| formula | space group | case | measured | functional | remark | result |
|---|---|---|---|---|---|---|
| ScPtNiGa(10-10) | P6<sub>3</sub>mc | 3.6 Å thick film | - | HISS+SOC | - | computed band gap 0.00 eV |
| Zr<sub>3</sub>Nb<sub>2</sub>Ge<sub>3</sub> | P6<sub>3</sub>/mcm | indium-on-germanium substitution, 1 out of 12 | - | DFT (r2SCAN) | - | substitution energy E<sub>sub</sub> 1.52 eV |
| MgSc<sub>2</sub>Pd<sub>3</sub>(10-10) | P-3m1 | 7.9 Å thick film | - | WC | doubtful: it includes the strain energy of another functional's geometry | surface energy γ 1.58 J m-2 |
| orpiment (As<sub>2</sub>S<sub>3</sub>) | - | bromine-on-sulfur substitution (site 1 of 3), 8.33% Br-doped | undoped As2S3 (monoclinic, P21/c): band gap 2.5 eV | HSE06+D3(BJ) | - | computed largest spacing between adjacent energy levels near the Fermi level 1.098 eV; computed E<sub>LUMO</sub> − E<sub>HOMO</sub> 0.000 eV |
| CaIrGaAl | C2/m | - | - | DFT-PBEsol | - | electronic density of states near the Fermi level (within about 0.2 eV) 0.495 states/eV per atom; Voigt–Reuss–Hill shear modulus 36.80 GPa; Hill-averaged Young's modulus 92.47 GPa; Poisson's ratio (Hill) 0.257; longitudinal wave velocity of the polycrystalline aggregate 3.965 km s⁻¹; shear sound speed (polycrystalline) 2.269 km s⁻¹ |
| Ir<sub>7</sub>Co | Fm-3m | aluminum-on-cobalt substitution, 1 out of 4 | - | PBEsol+DMFT | - | largest long-lived d-shell local moment in the paramagnetic state 1.067 μB; maximum equal-time d-shell moment 1.730 μB |
| Sn<sub>3</sub>S<sub>2</sub>Se<sub>4</sub> | - | ultrathin sheet | - | r2SCAN+D3(BJ) | - | electron effective mass 0.34 m_e |
| GeTe<sub>2</sub>(110) | I-42d | 16.4 Å thick film | - | DFT-PBEsol | - | ionization potential (IP) 4.92 eV |
| In<sub>3</sub>Ga<sub>3</sub>AlSb<sub>7</sub> | Cm | cadmium-on-indium substitution (site 2 of 3), 1 out of 9 | - | DFT (r2SCAN) | - | substitution energy E<sub>sub</sub> 0.53 eV |
| ZrIr<sub>4</sub>Sn<sub>6</sub> | - | (001)-oriented film, with a thickness of about 10 Å, orientation given in the ordered crystal's own axes | - | DFT (LDA) | - | electronic density of states near the Fermi level (within about 0.2 eV) 0.497 states/eV per atom |
| Cd<sub>4</sub>MgS<sub>3</sub>TeSe | Cm | - | - | PBEsol+D3(BJ) | - | computed band gap 0.78 eV |
| Ge<sub>2</sub>Te<sub>3</sub> | - | aluminum-on-germanium substitution (4-fold site) in a sheet, 6.25% Al-doped | - | hybrid DFT (HSE06) | - | electronic density of states near the Fermi level (within about 0.4 eV) 0.353 states/eV per atom |
| Ga<sub>2</sub>Te<sub>5</sub> | Cmc2<sub>1</sub> | - | Ga2Te5 (tetragonal, I4/m): density 5.85 g/cm³ | HSE06+D3 | - | unit-cell parameter a 4.149 Å; b lattice parameter 16.18 Å; lattice constant c 13.63 Å; crystal density 5.641 g/cm3; mean NN distance 2.659 Å; average spacing between adjacent layers 6.817 Å |
| AlTiTaO<sub>6</sub>(100) | P4<sub>2</sub>nm | 9.2 Å thick film | - | hybrid DFT (HSE06) | - | surface energy γ 1.06 J m-2 |
| V<sub>3</sub>Al(110) | P4/mmm | 10.8 Å thick film | - | DFT (LDA) | - | work function φ 4.92 eV |
| CoPt<sub>2</sub>Ni<sub>4</sub>(11-20) | R3m | 3.9 Å thick film | - | DFT (r2SCAN) | - | net magnetization 0.95 μ_B/atom |